Simulation summary

LAK on r²SCAN geometries predicts that an O atom (bonded to 2 In and 3 Zn at 1.98 to 2.32 Å) in reduced-density amorphous InGaZnO₄ (ρ = 5.53 g cm⁻³) (non-defective cell, melt-quench realization 4) (remark: such values missed their lab check; a learned potential made the glass) has a quadrupole coupling C_Q of ¹⁷O of -1.48 MHz.